Computed values

r2SCAN with a full core hole predicts that an O atom (neighbours Zn at 1.92 Å (which has 4 O), Zn at 2.00 Å (5 O), In at 2.09 Å (5 O), Zn at 2.16 Å (6 O)) in amorphous In-Zn-O with In:Zn = 1:1 (defect-free, quenched sample 6, 1 eV broadening, energy scale calibrated to ZnO's measured peak) (remark: not checked against measurements; a learned potential made the glass) has an O K-edge absorption cross section at the 1st of 2 peaks of 1.08 Mb and an O K-edge XAS intensity at the top of peak 2 of 2 (as a cross section) of 0.94 Mb.
r2SCAN with a full core hole predicts that an O atom (neighbours Ga at 1.84 Å (which has 5 O), Zn at 1.97 Å (4 O), In at 2.06 Å (5 O)) in amorphous oxide with a metal composition of In:Ga:Zn = 2:3:1 (defect-free, quenched sample 8, 1 eV broadening, energy scale calibrated to ZnO's measured peak) (remark: not checked against measurements; a learned potential made the glass) has an O K-edge absorption cross section at the 1st of 3 peaks of 1.06 Mb, an O K-edge XAS intensity at the top of peak 2 of 3 (as a cross section) of 0.40 Mb and an oxygen K-edge X-ray absorption cross section at peak 3 of 3 of 0.44 Mb.
LAK with a full core hole on r2SCAN geometries gives an O atom (neighbours Ga at 1.92 Å (which has 4 O), In at 2.15 Å (5 O), In at 2.25 Å (6 O), In at 2.34 Å (6 O); 3.96 Å from the defect) at an O vacancy (charge +2; the missing O was bonded to 1 In and 2 Ga; nearest metals Ga at 2.1 Å, In at 2.3 Å, Ga at 2.4 Å, Ga at 3.0 Å and In at 3.5 Å) in amorphous In-Ga-O with In:Ga = 1:1 (1 eV broadening, energy scale calibrated to ZnO's measured peak) (remark: not checked against measurements; a learned potential made the glass) an O K-edge absorption cross section at the 1st of 3 peaks of 0.86 Mb, an O K-edge XAS intensity at the top of peak 2 of 3 (as a cross section) of 0.84 Mb and an oxygen K-edge X-ray absorption cross section at peak 3 of 3 of 1.00 Mb.
LAK with a full core hole on r2SCAN geometries gives an O atom (of a hydroxyl; neighbours Ga at 1.88 Å (which has 4 O), Zn at 2.17 Å (4 O); H at 0.972 Å; 0.97 Å from the defect) at interstitial H (charge +1; as a hydroxyl; nearest metals Ga at 2.4 Å, Zn at 2.7 Å, Zn at 2.9 Å, Zn at 2.9 Å and Ga at 3.1 Å) in amorphous InGaZnO4 of low density (5.24 g/cm³) (1 eV broadening, energy scale calibrated to ZnO's measured peak) (remark: not checked against measurements; a learned potential made the glass) an oxygen K-shell absorption cross-section σ at the spectrum's only peak of 1.51 Mb.
r2SCAN with a full core hole predicts that an O atom (neighbours Zn at 1.94 Å (which has 4 O), Zn at 1.98 Å (4 O), Zn at 2.02 Å (5 O), In at 2.13 Å (5 O)) in amorphous In-Zn oxide (In:Zn = 1:5) (defect-free, quenched sample 2, 1 eV broadening, energy scale calibrated to ZnO's measured peak) (remark: not checked against measurements; a learned potential made the glass) has an O K-edge absorption cross section at the 1st of 3 peaks of 0.97 Mb, an O K-edge XAS intensity at the top of peak 2 of 3 (as a cross section) of 0.93 Mb and an oxygen K-edge X-ray absorption cross section at peak 3 of 3 of 0.46 Mb.
r2SCAN with half a core hole gives an O atom (neighbours In at 2.06 Å (which has 5 O), Zn at 2.10 Å (4 O), Zn at 2.15 Å (5 O), In at 2.29 Å (5 O); 2.8 Å from the defect) at an O vacancy (charge +2; the missing O was bonded to 2 In and 1 Zn; nearest metals Zn at 2.3 Å, In at 2.5 Å, In at 2.9 Å, Zn at 3.2 Å and In at 3.2 Å) in amorphous In-Zn-O with In:Zn = 5:1 (1 eV broadening, energy scale calibrated to ZnO's measured peak) (remark: not checked against measurements; a learned potential made the glass) an O K-edge absorption cross section at the 1st of 4 peaks of 1.22 Mb, an O K-edge XAS intensity at the top of peak 2 of 4 (as a cross section) of 0.88 Mb, an oxygen K-edge X-ray absorption cross section at peak 3 of 4 of 0.63 Mb and an O K-edge XAS intensity at the top of peak 4 of 4 (as a cross section) of 0.53 Mb.
r2SCAN with a full core hole predicts that an O atom (neighbours Ga at 1.86 Å (which has 5 O), Ga at 1.87 Å (4 O), In at 2.22 Å (6 O)) in amorphous In-Ga-O with In:Ga = 1:5 (defect-free, quenched sample 6, 1 eV broadening, energy scale calibrated to ZnO's measured peak) (remark: not checked against measurements; a learned potential made the glass) has an O K-edge absorption cross section at the 1st of 3 peaks of 1.25 Mb, an O K-edge XAS intensity at the top of peak 2 of 3 (as a cross section) of 1.06 Mb and an oxygen K-edge X-ray absorption cross section at peak 3 of 3 of 0.38 Mb.
LAK with a full core hole on r2SCAN geometries predicts that an O atom (neighbours Zn at 1.94 Å (which has 4 O), Zn at 1.96 Å (4 O), Zn at 2.01 Å (4 O), Zn at 2.01 Å (3 O); 2.4 Å from the defect) at an O vacancy (charge 0; the missing O was bonded to 2 In and 1 Zn; nearest metals Zn at 1.2 Å, In at 1.9 Å, In at 2.1 Å, Zn at 3.2 Å and Zn at 3.4 Å) in amorphous In-Zn-O with In:Zn = 1:3 (1 eV broadening, energy scale calibrated to ZnO's measured peak) (remark: not checked against measurements; a learned potential made the glass) has an O K-edge absorption cross section at the 1st of 4 peaks of 1.17 Mb, an O K-edge XAS intensity at the top of peak 2 of 4 (as a cross section) of 0.67 Mb, an oxygen K-edge X-ray absorption cross section at peak 3 of 4 of 0.53 Mb and an O K-edge XAS intensity at the top of peak 4 of 4 (as a cross section) of 0.45 Mb.
r2SCAN with a full core hole gives an O atom (neighbours Zn at 2.03 Å (which has 4 O), Zn at 2.10 Å (5 O), In at 2.10 Å (5 O), In at 2.10 Å (6 O)) in amorphous In-Zn-O with In:Zn = 2:1 (defect-free, quenched sample 1, 1 eV broadening, energy scale calibrated to ZnO's measured peak) (remark: not checked against measurements; a learned potential made the glass) an O K-edge absorption cross section at the 1st of 4 peaks of 0.79 Mb, an O K-edge XAS intensity at the top of peak 2 of 4 (as a cross section) of 0.89 Mb, an oxygen K-edge X-ray absorption cross section at peak 3 of 4 of 0.63 Mb and an O K-edge XAS intensity at the top of peak 4 of 4 (as a cross section) of 0.42 Mb.
LAK with a full core hole on r2SCAN geometries gives an O atom (neighbours Ga at 1.91 Å (which has 4 O), Ga at 1.95 Å (4 O), In at 2.15 Å (5 O); 1.7 Å from the defect) at an O vacancy (charge +2; the missing O was bonded to 1 In and 2 Ga; nearest metals Ga at 1.8 Å, In at 2.1 Å, Ga at 2.6 Å, Ga at 3.2 Å and In at 3.3 Å) in amorphous In-Ga oxide (In:Ga = 1:2) (1 eV broadening, energy scale calibrated to ZnO's measured peak) (remark: not checked against measurements; a learned potential made the glass; includes a lasting rearrangement of the glass) an O K-edge absorption cross section at the 1st of 3 peaks of 1.30 Mb, an O K-edge XAS intensity at the top of peak 2 of 3 (as a cross section) of 0.81 Mb and an oxygen K-edge X-ray absorption cross section at peak 3 of 3 of 0.46 Mb.
r2SCAN with half a core hole predicts that the mean spectrum of 8 random O atoms in amorphous In-Ga-Zn oxide (In:Ga:Zn = 2:1:2) (defect-free, quenched sample 5, 1 eV broadening, energy scale calibrated to ZnO's measured peak) (remark: not checked against measurements; a learned potential made the glass) has an oxygen K-shell absorption cross-section σ at the spectrum's only peak of 1.02 Mb.
LAK with a full core hole on r2SCAN geometries predicts that an O atom (neighbours Ga at 1.75 Å (which has 4 O), Ga at 1.78 Å (4 O)) in amorphous Ga-Zn oxide (Ga:Zn = 5:1) (defect-free, quenched sample 5, 1 eV broadening, energy scale calibrated to ZnO's measured peak) (remark: not checked against measurements; a learned potential made the glass) has an O K-edge absorption cross section at the 1st of 5 peaks of 0.93 Mb, an O K-edge XAS intensity at the top of peak 2 of 5 (as a cross section) of 0.89 Mb, an oxygen K-edge X-ray absorption cross section at peak 3 of 5 of 0.48 Mb, an O K-edge XAS intensity at the top of peak 4 of 5 (as a cross section) of 0.47 Mb and an O K-edge XAS intensity at the top of peak 5 of 5 (as a cross section) of 0.40 Mb.